First-principles data

According to r2SCAN with spin–orbit coupling + Boltzmann transport with a constant mean free path, Hf2Pt3 in I4/mmm (r2SCAN structure) (remark: the same calculation in r2SCAN missed its lab check; the lattice has imaginary phonons at 295 K in one or more functionals) has a single-band carrier concentration at 295 K from the absolute value of the mean R_H of 12.2 ×10²² cm⁻³ and a μ_Hall/ℓ (T = 295 K, MFP ℓ in nm) of 0.374 cm² V⁻¹ s⁻¹.